- Nb₂WMoSe₈ in P3m1: r2SCAN N(E) within ~0.4 eV of E_F 0.379 states/eV per atom
- Rh₄NiZnIn₂ in P4/mmm, tin dopant on an indium site (site 2 of 2), 12.5% Sn doping: r2SCAN N(E) within ~0.4 eV of E_F 0.528 states/eV per atom, spin polarisation near the Fermi level -53.95 %, total spin magnetic moment of the cell 8.521 Bohr magnetons, largest local spin magnetic moment μ_spin 1.128 Bohr magnetons
- HgCu₄P₂ in C2/m: PBEsol (remark: doubtful: the cells may differ in a second way, such as a distortion that only some of them made, so their differences needn't come from the stated change) N(E) within ~0.4 eV of E_F 0.416 states/eV per atom
- CaIrAl₄Si₂ in P4/mmm: PBEsol N(E) within ~0.4 eV of E_F 0.224 states/eV per atom
- Ti6PdAu in Pm-3, In substituting for Pd, 1 in 4: TM N(E) within ~0.4 eV of E_F 1.165 states/eV per atom
- rhombohedral Y₂Fe₁₇, neutral iron monovacancy (13-fold site), simulation box of 38 atoms: PBEsol N(E) within ~0.4 eV of E_F 1.236 states/eV per atom, spin polarisation near the Fermi level 1.60 %, total spin magnetic moment of the cell 59.5 Bohr magnetons, largest local spin magnetic moment μ_spin 2.842 Bohr magnetons
- Sc₂Zn₃In₃ in Pmmm, niobium dopant on a scandium site, 25% Nb doping: HSE06 N(E) within ~0.4 eV of E_F 0.290 states/eV per atom
- Ru3Pt2NiAl2 in P4/mmm: PBEsol N(E) within ~0.4 eV of E_F 0.901 states/eV per atom